Simulation summary

compound & symmetry & theory & polycrystalline transverse sound velocity [km/s] & Debye temperature from elastic constants [K] & experimental value \\
\hline
InGa$_{2}$Al$_{3}$As$_{4}$P$_{2}$ & P1 & GFN1-xTB (tight binding) & 2.382 & 280.0 & - \\
In$_{2}$Ga$_{2}$P$_{3}$As & Amm2 & PBEsol & 2.832 & 328.6 & - \\
Li$_{3}$Cu$_{2}$Cl$_{5}$ & C2/m & PBE & 1.644 & 201.9 & - \\
In2AlGaS6 & R3 & MACE-MPA-0 (machine-learned potential) & 1.998 & 246.4 & - \\
Al$_{3}$InAs$_{4}$ & P$\bar{4}$3m & PET-MAD-S 1.6 (machine-learned potential) & 2.879 & 329.7 & - \\
Sn4S6TeSe & R3m & MACE-MPA-0+D3(BJ) (machine-learned potential) & 2.256 & 258.1 & - \\
Na$_{2}$LaLuO$_{4}$ & I$\bar{4}$m2 & RPBE & 2.830 & 378.8 & - \\
YGaO$_{3}$ & R3c & SevenNet-l3i5 (machine-learned potential) & 3.248 & 474.5 & - \\
TaNb$_{2}$AsP$_{2}$ & Cm & MACE-MPA-0 (machine-learned potential) & 3.622 & 474.4 & - \\
RuRh$_{3}$ & Pm$\bar{3}$m & PBE & 3.760 & 513.8 & Rh0.75Ru0.25 (alloy, Fm-3m): Debye temperature = 396.9 K (calorimetric, from 1.4 to 4.2 K data, low-temperature specific heat) \\
InGa$_{2}$AlO$_{6}$ & Cm & MACE-MPA-0 (machine-learned potential) & 3.447 & 506.7 & - \\
Ti$_{2}$TaVGe$_{4}$Si$_{4}$ & C222 & PET-OMat-S (machine-learned potential) & 3.859 & 515.8 & - \\
Lu6AlGaO12 & R-3 & PBEsol & 2.862 & 411.1 & - \\
Cu3AgCl4 & P-43m & GFN1-xTB (tight binding) & 1.569 & 188.4 & - \\
Si$_{3}$C$_{5}$ & P$\bar{4}$3m & MEAM (force field) & 6.910 & 1108 & - \\
Pb$_{2}$MoWO$_{8}$ & I$\bar{4}$ & PET-MAD-S 1.6 (machine-learned potential) & 1.739 & 236.6 & - \\